Calculated properties

rhombohedral Li7TaO6 in No. 146, (0001)-plane biaxial strain: +2.4% | DFT-PBEsol (remark: without LO-TO splitting) | highest zone-center phonon frequency 723 cm-1
NbO-type tungsten mononitride, +2% biaxial strain in (001), no Poisson relaxation | LAK | density of states within about 0.2 eV of the Fermi level 0.249 states/eV per atom | energy relative to the unstrained cell 24.06 meV/atom | mean in-plane stress, positive in tension 16.20 GPa
SrRh2B2N in I4/mmm | optB88-vdW | volume 13 Å³/atom
tetragonal Ni2AuGa in No. 123, (001)-plane biaxial strain: +1.2% | HSE12s | calculated band gap 0.0 eV